Calculated properties

formula & case & functional & remark & (+1/0) charge transition level above the VBM of 4H-SiC [eV] \\
\hline
an O vacancy with added H and F near the interface of SiO2 on the polar faces of 4H-SiC & 0.9 Å into the amorphous SiO2 from interface 1, the Si face, (0001), of 4H-SiC against SiO2 & TASK & one site in one model; one charge is only metastable; its depth differs with its charge; the same calculation in HSE06 missed its lab check & -0.56 \\